Calculations on the gas-phase conversion of SiH₂I₂ to SiH₃SiH₂I via silylation by SiH₄ with release of HI with ωB97X-D3(BJ) yield a Δ_rS(298 K, 1 bar) of 15.9 J/(mol K) and a vibrational zero-point term in Δ_rH of -5.3 kJ mol⁻¹. Calculations on the gas-phase abstraction NbF5 + H → NbF4 + HF with ωB97X-D3(BJ) yield a Δ_rS(298 K, 1 bar) of 52.3 J/(mol K) and a vibrational zero-point term in Δ_rH of 15.9 kJ mol⁻¹. Calculations on the protonolysis reaction SiCl₄(g) + N₂H₄(g) → SiCl₃NHNH₂(g) + HCl(g) with ωB97X-D3(BJ) yield a Δ_rS(298 K, 1 bar) of 4.4 J/(mol K) and a vibrational zero-point term in Δ_rH of -11.7 kJ mol⁻¹. With ωB97X-D3(BJ), we obtain for the gas-phase ligand exchange Rh(acac)(cod) + AlH3 → RhH(cod) + AlH2(acac) (acac: acetylacetonate, cod: 1,5-cyclooctadiene) a Δ_rS(298 K, 1 bar) of 35.7 J/(mol K) and a vibrational zero-point term in Δ_rH of 6.7 kJ mol⁻¹. Calculations on the gas-phase reaction Hf(N(CH3)2)3Cp + SiH3OH → Hf(N(CH3)2)2(OSiH3)Cp + HN(CH3)2 (second reactant: a molecular model of a lone silanol, in its smallest model; surface modeled: silica) with ωB97X-D3(BJ) yield a Δ_rS(298 K, 1 bar) of 4.7 J/(mol K) and a vibrational zero-point term in Δ_rH of 6.1 kJ mol⁻¹. Calculations on the exchange reaction NbBr₅(g) + Al(CH₃)₂Cl(g) → NbBr₄Cl(g) + Al(CH₃)₂Br(g) with ωB97X-D3(BJ) yield a Δ_rS(298 K, 1 bar) of 6.3 J/(mol K) and a vibrational zero-point term in Δ_rH of 0.4 kJ mol⁻¹. With ωB97X-D3(BJ), we obtain for the gas-phase abstraction Ru(dmbd)(CO)3 + H → Ru(CH3C(CH2)C(CH2)CH2)(CO)3 + H2 (dmbd: 2,3-dimethylbutadiene) a Δ_rS(298 K, 1 bar) of 22.9 J/(mol K) and a vibrational zero-point term in Δ_rH of -9.9 kJ mol⁻¹. With ωB97X-D3(BJ), we obtain for the gas-phase reaction Al(CH3CH(CH3)O)(CH3)2 + Si(OOH)(OSiH3)3 → Al(OOSi(OSiH3)3)(CH3CH(CH3)O)(CH3) + CH4 (second reactant: a molecular model of a hydroperoxide; surface modeled: silica) (remark: the new group bends back onto the metal, which a surface may not allow) a Δ_rS(298 K, 1 bar) of -111.4 J/(mol K) and a vibrational zero-point term in Δ_rH of 2.8 kJ mol⁻¹. Calculations on the exchange reaction SiBr₄(g) + SiH₃N(CH₃)₂(g) → SiBr₃N(CH₃)₂(g) + SiH₃Br(g) with ωB97X-D3(BJ) yield a Δ_rS(298 K, 1 bar) of 10.8 J/(mol K) and a vibrational zero-point term in Δ_rH of 1.3 kJ mol⁻¹. Calculations on the gas-phase reaction Hf(CH3O)3Cp + SiH3OH → Hf(OSiH3)(CH3O)3 + CpH (second reactant: a molecular model of a lone silanol, in its smallest model; surface modeled: silica) with ωB97X-D3(BJ) yield a Δ_rS(298 K, 1 bar) of 25.7 J/(mol K) and a vibrational zero-point term in Δ_rH of -2.0 kJ mol⁻¹. With ωB97X-D3(BJ), we obtain for the gas-phase abstraction Ru(chd)(CO)3 + H → Ru(cyclo[CH2CHCHCHCHCH])(CO)3 + H2 (chd: 1,3-cyclohexadiene) a Δ_rS(298 K, 1 bar) of 37.7 J/(mol K) and a vibrational zero-point term in Δ_rH of -10.9 kJ mol⁻¹. Calculations on the gas-phase reaction MoOCl4 + Si(NH2)(OSiH3)3 → Mo(OSi(OSiH3)3)(NH2)Cl4 (second reactant: a molecular model of an amino group on oxide; surface modeled: silicon oxynitride) with ωB97X-D3(BJ) yield a Δ_rS(298 K, 1 bar) of -209.8 J/(mol K) and a vibrational zero-point term in Δ_rH of 9.3 kJ mol⁻¹.